Computed values

compound  system  theory  remark  result
H-covered Si(110)  band of the Si-H stretch of SiH bonded to Ge and two Si (one mode per cell) at the reacting site before the step H* + H* → H2(g) (at two bonded surface atoms (Ge-H and Ge-H)), 1.3 nm² cell  PBEsol  not checked against measurements  IR intensity per cell with the field normal to the surface 8.3 km/mol
α-cristobalite SiO2(101) with 4.9 single silanols per nm²  band of the O-H stretch of OH bonded to Hf (one mode per cell) at the reacting site after the step O-HfCl3* + H2O → O-HfCl2(OH)* + HCl (earlier: HfCl4 binds at O-H and loses Cl as HCl), 1.6 nm² cell  PBEsol  not checked against measurements; the product may have lower forms; rough, from few k-points  integrated IR absorption intensity per cell, summed over both in-plane polarisations 72 km/mol